| Formula | Space group | System | Functional | Remark | Result |
|---|---|---|---|---|---|
| orthorhombic ZrTiGe | Ima2 | - | MACE-MPA-0 (machine-learned potential) | - | shear sound speed (polycrystalline) 3.077 km s⁻¹; θD from the mean sound velocity 387.5 K |
| tetragonal CsCuF3 | P4/mbm | (101) face, 10.0 Å film | DFT-r2SCAN | - | mean nearest-neighbour distance 2.091 Å; geometric slab thickness excluding atomic radii 9.700 Å; shortest nearest-neighbor distance 1.792 Å |
| orthorhombic Ba2SrPd | Immm | - | PET-MAD-S 1.6 (machine-learned potential) | - | V/N 48 Å³/atom |
| triclinic TiGeSe6 | P-1 | Zr-on-Ti substitution (Zr(Ti)), 1 in 4 | rVV10 | - | calculated widest band gap in the vicinity of the Fermi level 0.294 eV; calculated E_LUMO − E_HOMO 0.294 eV |
| Hf3Si2 | P4/mbm | Na substituting for Hf (6-fold site), 1 in 18 | r2SCAN-L | doubtful: it includes the strain energy of another functional's geometry | substitution energy 2.9 eV |
| trigonal Sc3RhIn3Sn2 | P31m | - | sX-LDA | - | mean density of states in a window of roughly ±0.4 eV centred on EF 0.405 states/eV per atom |
| Cd4OF6 | P42/nmc | neutral Cd vacancy, 44-atom cell, from the pure elements | SevenNet-0+D3(BJ) (machine-learned potential) | - | energy of formation 5.3 eV |
| rhombohedral BaTi4S8 | R-3m | neutral interstitial O (O(i)), 26-atom cell, from the pure elements | MACE-MPA-0 (machine-learned potential) | - | energy of formation -1.1 eV |
| BaMg2AuZn | I4mm | (100) surface, 6.7 Å film | DFT-r2SCAN | - | specific surface energy 0.7 J/m^2 |
| hexagonal Y3Rh9Sn3Si2 | P-62m | neutral Sn-on-Si antisite (Sn(Si)), 34-atom cell | mTASK | - | mean density of states in a window of roughly ±0.4 eV centred on EF 0.247 states/eV per atom |
| cubic Ca4Cu | Pm-3m | Au-on-Cu substitution (Au(Cu)), 1 in 8 | r2SCAN-L | doubtful: it includes the strain energy of another functional's geometry | substitution energy -1.5 eV |
| orthorhombic TiAl2 | Pmmn | - | TM | - | mean density of states in a window of roughly ±0.2 eV centred on EF 0.690 states/eV per atom |
| monoclinic ordered TlGaS1.5Te0.5 | Pm | - | DFT-PBEsol | - | V/N 24 Å³/atom |
| Pu4S3OF4 | I-42m | - | BEEF-vdW | doubtful | mean density of states in a window of roughly ±0.4 eV centred on EF 1.366 states/eV per atom; spin polarization near the Fermi level 99.99 % |
| cubic Ra2YMoO6 | Fm-3m | neutral interstitial H (H(i)), 30-atom cell, from the pure elements | DFT-HSE06 | doubtful: it includes the strain energy of another functional's geometry | energy of formation 2.4 eV |
| orthorhombic CaMg5Ag2 | Immm | - | DFT-r2SCAN | - | unit-cell edge length a 3.828 Å; b-axis length 8.726 Å; lattice parameter c 11.00 Å; calculated density 3.411 g/cm³; mean nearest-neighbour distance 2.878 Å; shortest nearest-neighbor distance 2.816 Å |
| tetragonal Pt2AuCu5 | I4/mmm | - | EAM (force field) | - | C44 66.22 GPa; Poisson's ratio (Voigt–Reuss–Hill average) 0.379; speed of sound (longitudinal, polycrystalline) 3.647 km s⁻¹; shear sound speed (polycrystalline) 1.612 km s⁻¹; θD from the mean sound velocity 232.0 K |
| monoclinic Ga2Ge2O7 | C2/m | (010) face, 4.3 Å film | DFT-HSE06 | - | mean nearest-neighbour distance 1.788 Å; geometric slab thickness excluding atomic radii 3.046 Å; shortest nearest-neighbor distance 1.730 Å |
| rhombohedral Zr4InTe8 | R-3m | neutral vacant Te site (Va(Te)) (3-fold site), 26-atom cell, from the pure elements | optB88-vdW | doubtful: it includes the strain energy of another functional's geometry | energy of formation 3.0 eV |
| monoclinic HfTaSnSe6 | Cm | neutral interstitial H (H(i)), 27-atom cell, from the pure elements | r2SCAN+D3(BJ) | doubtful: it includes the strain energy of another functional's geometry | energy of formation 0.5 eV |
| monoclinic ordered In0.625Ga0.375S | Cm | - | HSE06+D3(BJ) | - | calculated bandgap 1.7 eV |
| Co4MnAlGa2 | P4/mmm | - | DFT-HSE06 | - | magnetization M 1.0 μB/atom |
| trigonal Ba5Sr2Au2 | P-3m1 | (11-20) face, 6.7 Å film | BEEF-vdW | - | work function 2.7 eV |
| tetragonal CoNi2Al2 | I4/mmm | - | DFT-PBEsol | - | bulk modulus K 191 GPa |